First-principles data

ordered In₀.₅Ga₀.₅AlSe₃ in P1, neutral Ga self-interstitial, 30-atom simulation cell, with respect to the elemental phases / PBE+D3(BJ) (remark: doubtful: it includes the strain energy of another functional's geometry) / energy of formation 0.85 eV
Ti3GeO8 in Cm, neutral O vacancy (site 6 of 8), 36-atom cell, from the pure elements / GGA-PBE (remark: doubtful: it includes the strain energy of another functional's geometry) / energy of formation 4.69 eV
MgAlB₄ in Immm, neutral B-site vacancy, 24-atom simulation cell, with respect to the elemental phases / PET-OMAD-S (machine-learned potential) / energy of formation 2.39 eV
rutile titanium dioxide in P4₂/mnm, neutral Ti-site vacancy, supercell size: 24 atoms, chemical potential limit: O-rich / SevenNet-l3i5+D3(BJ) (machine-learned potential) (remark: doubtful) / energy of formation 5.55 eV